{"formula": "BaIn₃Bi₂", "sg": "C2/m", "xc": "r2SCAN+rVV10", "bulk elastic modulus [GPa]": 32}
{"formula": "BaCa₄Pd₂", "sg": "Ima2", "xc": "r2SCAN meta-GGA", "plasma energy ħω_p [eV]": 2.00, "vF,rms [×10⁵ m/s]": 2.82, "resistivity–mean free path product (ρλ) [×10⁻¹⁶ Ω m²]": 38.1, "minimum plasma frequency [eV]": 1.52, "maximum plasma frequency [eV]": 2.43, "resistivity–mean free path product along the best axis [×10⁻¹⁶ Ω m²]": 28.3}
{"formula": "PrBS₃", "sg": "Pna2₁", "xc": "r2SCAN meta-GGA", "electric field gradient (EFG) Vzz at boron nuclei [×10²¹ V/m²]": 2.51, "ηQ(B)": 0.09, "B quadrupolar coupling constant CQ (absolute value) [MHz]": 2.47, "position of the highest-frequency peak in the boron NQR spectrum [MHz]": 1.23}
{"formula": "Mn2CrGe", "sg": "Fm-3m", "xc": "r2SCAN+SOC", "orbital moment per Mn atom (M ∥ a) [μB]": 0.007, "orbital moment per Cr atom (M ∥ a) [μB]": -0.015}